DFT results

Calculations on initially bare tetragonal SrTiO3(001), TiO2-ended, after adsorbing 2.5 HF per nm² (1.21 nm² cell) with HSE06//r²SCAN+rVV10 (remark: a rebuilt layer, which a real surface needn't reach) yield a highest occupied level of the slab's upper half (relative to vacuum) of -7.54 eV and a lowest unoccupied level of the slab's upper half (relative to vacuum) of -4.07 eV.
Calculations on Cl-covered GaN(10-10) at a coverage of 2.0 Cl atoms/nm², starting from the clean surface (0.99 nm^2 surface supercell) with HSE06//r²SCAN+rVV10 yield a highest occupied level of the slab's upper half (relative to vacuum) of -7.36 eV and a lowest unoccupied level of the slab's upper half (relative to vacuum) of -5.32 eV.
Calculations on HF-dosed β-Si3N4(0001) with 6.0 nm⁻² NH2 and 6.0 nm⁻² NH, at HF coverage 1.3 nm⁻² (1.50 nm^2 surface supercell) with r²SCAN+rVV10 yield a highest occupied level of the slab's upper half (relative to vacuum) of -4.44 eV and a lowest unoccupied level of the slab's upper half (relative to vacuum) of -0.52 eV.
Calculations on Br-covered GaAs(110) at a coverage of 1.5 Br atoms/nm², starting from the clean surface (1.35 nm^2 surface supercell) with HSE06//r²SCAN+rVV10 (remark: r2SCAN+rVV10 missed its lab check on level shifts) yield a highest occupied level of the slab's upper half (relative to vacuum) of -5.73 eV and a lowest unoccupied level of the slab's upper half (relative to vacuum) of -4.24 eV.